host-network oxygen near the interface of a-InGaZnO₄ covered by a-SiO₂, 5.6 Å into the amorphous SiO2 from interface 2, total charge +1, reaction: among the atoms of O-H, a step that breaks O-H and forms O-H
functional: DFT-HSE06
remark: one path at one site in one model; a more direct path may be much lower; not checked against measurements
Ea (forward): 0.51 eV
reverse activation energy: 0.03 eV

an O vacancy near the interface of amorphous Al2O3 on amorphous InGaZn4O7, 1.3 Å into the amorphous Al2O3 from interface 2, total charge +1, reaction: H in the O vacancy → the vacancy + H on a nearby anion
functional: DFT-HSE06
remark: one path at one site in one model; not checked against measurements
Ea (forward): 1.80 eV

an O vacancy near the interface of La-doped HfO2/SiO2 on Si(001), 4.8 Å into the amorphous HfO2 from interface 2, the first interface of SiO2 with HfO2, total charge +1, reaction: H in the O vacancy → the vacancy + H on a nearby anion
functional: HISS
remark: one path at one site in one model; not checked against measurements
Ea (forward): 3.03 eV

regular Zn–O bond near the interface between amorphous InGa₃Zn₂O₈ and amorphous Al₂O₃ on top of it, 0.5 Å into the amorphous InGa3Zn2O8 from interface 2, total charge 0, reaction: among the atoms of Zn-O + H2O, a step that breaks O-Al, Al-O and O-H and forms In-O, O-Al and O-H
functional: RPBE
remark: one path at one site in one model; a more direct path may be much lower; not checked against measurements
Ea (forward): 0.59 eV
reverse activation energy: 0.40 eV

Si dangling bond bonded to two C atoms and one N atom near the interface between nitrided SiO2 and 4H-SiC(11-20), 0.6 Å into the 4H-SiC from interface 2, total charge 0, reaction: Si• + NH3 → Si-NH2 + H
functional: RPBE
remark: one path at one site in one model; the bonds that change differ from those named; not checked against measurements
Ea (forward): 1.73 eV
reverse activation energy: 0.33 eV
energy of reaction (final minus initial state): 1.40 eV

SiO₂/Si₀.₇₅Ge₀.₂₅(110) strained to Si, Si dangling bond (backed by three Si, a centre of the Pb family) near the interface, 0.9 Å into the Si0.75Ge0.25 from interface 1, total charge 0, reaction: Si• + HCl → Si-Cl + H
functional: r2SCAN+rVV10
remark: one path at one site in one model; the released atom ends up bonded, not free; not checked against measurements
Ea (forward): 0.18 eV

O vacancy near the amorphous Al₂O₃/amorphous In₃GaZn₂O₈ interface, 0.4 Å into the amorphous Al2O3 from interface 1, total charge +1, reaction: H in the O vacancy → the vacancy + H on a nearby anion
functional: HISS
remark: one path at one site in one model; not checked against measurements
Ea (forward): 2.35 eV
reverse activation energy: 1.22 eV
energy of reaction (final minus initial state): 1.12 eV

Ge3≡Ge• dangling bond near the GeO₂/Ge(001) interface, 1.5 Å into the Ge from interface 2, total charge 0, reaction: Ge-H → H in one of that atom's back bonds
functional: DFT-r2SCAN
remark: one path at one site in one model; not checked against measurements
Ea (forward): 1.02 eV
reverse activation energy: 0.38 eV
energy of reaction (final minus initial state): 0.64 eV

O vacancy near the amorphous HfO₂/amorphous InGaZnO₄ interface, 6.7 Å into the amorphous InGaZnO4 from interface 2, total charge +1, reaction: H in the O vacancy → the vacancy + H on a nearby anion
functional: HISS
remark: one path at one site in one model; not checked against measurements
Ea (forward): 1.82 eV
reverse activation energy: 0.99 eV
energy of reaction (final minus initial state): 0.83 eV

V_O near the SiO₂/Si(001) interface, model 2, 0.3 Å into the amorphous SiO2 from interface 1, total charge +1, reaction: among the atoms of Si-H-Si, a step that breaks Si-H and forms Si-Si and O-H
functional: HISS
remark: one path at one site in one model; a more direct path may be much lower; not checked against measurements
Ea (forward): 2.84 eV
reverse activation energy: 1.78 eV

near-interface Si dangling bond with three C back-bonds at Al₂O₃/4H-SiC(0001), 0.8 Å into the 4H-SiC from interface 1, the Si face, (0001), of 4H-SiC against Al2O3, total charge 0, reaction: Si• + H2 → Si-H + H
functional: r2SCAN+rVV10
remark: one path at one site in one model; the same calculation in HSE06 missed its lab check
Ea (forward): 0.51 eV
reverse activation energy: 0.08 eV
energy of reaction (final minus initial state): 0.43 eV

Ga3≡N• dangling bond near the Si₃N₄/polar GaN interfaces, 0.8 Å into the GaN from interface 2, the N face, (000-1), of GaN against Si3N4, total charge 0, reaction: N-H + H′2 → N-H′ + HH′
functional: r2SCAN+rVV10
remark: one path at one site in one model; more than one step, with one saddle converged; not checked against measurements
Ea (forward): 1.74 eV
reverse activation energy: 1.74 eV